First-principles data

1. β-silicon nitride, Bi_{Si} defect, 1 of 12 replaced: mBJ (remark: doubtful) net magnetic moment of the simulation cell (spin only) 0.500 Bohr magnetons, maximum atom-resolved spin moment 0.123 Bohr magnetons
2. tetragonal CoCu in P4/mmm: GGA-PBEsol total magnetic moment per atom 0.83 μB/atom
3. α-cobalt in P63/mmc, Mn_{Co} defect, 1 of 36 replaced: WC density of states within about 0.4 eV of the Fermi energy 1.111 states/eV per atom, spin polarisation in the vicinity of the Fermi level -29.77 %, maximum atom-resolved spin moment 2.093 Bohr magnetons
4. chalcopyrite MgSnAs2, neutral As_{i} defect, 32-site supercell: GGA-PBEsol calculated energy gap between occupied and unoccupied states 0.000 eV